Calculated properties

Mn2Pd2Ni3 (space group C2/m) / PBEsol / density ρ: 9.482 g cm⁻³ / average nearest-neighbor distance ⟨dNN⟩: 2.519 Å / lattice parameter along the a axis: 8.374 Å / b-axis length: 3.662 Å / c: 5.739 Å / β (conventional cell): 96.86 deg
Ru3Co3Ni (space group I4mm), -4.5% biaxial strain in the (001) plane / PBEsol / degree of spin polarisation around EF: -7.91 % / maximum atom-resolved spin moment: 1.104 μ_B / energy relative to the unstrained structure: 69.86 meV per atom / ⟨σ∥⟩ (tension positive): -22.92 GPa